Simulation summary

Gd(BF$_4$)$_3$ (space group P6$_3$/m); r2SCAN; magnetic moment: 0.44 μB per atom
Ca3MoN3 (space group P63/m); r2SCAN; magnetic moment: 0.13 μB per atom
AgCuPO$_4$ (space group I$\bar{4}$); r2SCAN; magnetic moment: 0.00 μB per atom
Cu2(OH)3Cl (space group P21/c); r2SCAN; magnetic moment: 0.00 μB per atom
Sc4V2Sn3C3 (space group C2/c); r2SCAN; magnetic moment: 0.09 μB per atom
NaCuF3 (space group P21/c); r2SCAN+U; magnetic moment: 0.00 μB per atom
Mo$_2$CrSi (space group Ama2); r2SCAN; magnetic moment: 0.00 μB per atom
Ba$_3$AlSn$_2$ (space group Pnma); r2SCAN; magnetic moment: 0.00 μB per atom
Eu$_2$Co(SO$_4$)$_2$(TeO$_3$)$_2$ (space group P$\bar{1}$); r2SCAN+U; magnetic moment: 0.71 μB per atom
BaFe2Nb2(PO4)6 (space group P21/c); r2SCAN+U; magnetic moment: 0.00 μB per atom
In2VCl5 (space group Imm2); r2SCAN+U+rVV10; magnetic moment: 0.25 μB per atom
Fr$_2$CuCr$_4$O$_{14}$·2H$_2$O (space group P$\bar{1}$); r2SCAN+U; magnetic moment: 0.04 μB per atom